DFT results

[r2SCAN, of the electrons alone] ZrCoBi in F4̄3m, #216: refractive index (RI) = 4.318, double refraction = 0.000
[r2SCAN, of the electrons alone] brannerite-type ZnV₂O₆: refractive index (RI) = 2.304, double refraction = 0.269